Crystal	Symmetry	System	Method	Remark	Result
K3CrO8	I-42m	Ba substituting for K (12-fold site), 1 in 6	LDA+U	-	net spin magnetization integrated over the cell 3 μ_B; maximum local spin moment 1.753 μ_B
RuZn3 (100)	I4/mmm	slab thickness = 3.7 Å	DFT-r2SCAN	-	workfunction 3.84 eV
HfTi2Pt2NiAl3	Amm2	-	PET-OMat-S (machine-learned potential)	doubtful: the cell and its end members may not have kept one structure	enthalpy of mixing ΔH_mix from the P-62m end members Hf3Pt2NiAl3 and Ti3Pt2NiAl3 9.209 meV atom⁻¹
Ti6Ru5Ir	Immm	-	DFT-PBEsol	-	volume 14.2 A^3/atom
Rh3Ga4	R-3m	iridium substituting for rhodium (14-fold site), 1 out of 12	DFT-HSE06	-	substitution energy 0.71 eV
Mg4La2RhAg	Amm2	neutral magnesium vacancy (next to 2 Ag, 5 La, 4 Mg and 1 Rh), 32-atom cell, μ_i = μ_i(pure element)	SevenNet-0 (machine-learned potential)	-	defect formation enthalpy ΔH_f 1.04 eV
TaNb3Mo4	Pmmm	lead substituting for molybdenum (next to 4 Nb and 4 Ta), 1 out of 16	DFT-HSE06	-	density of states within about 0.4 eV of the Fermi energy 0.574 states/eV per atom
Y4Ir2Pd	R-3m	lutetium substituting for yttrium (7-fold site), 1 out of 16	DFT-r2SCAN	-	substitution energy -0.17 eV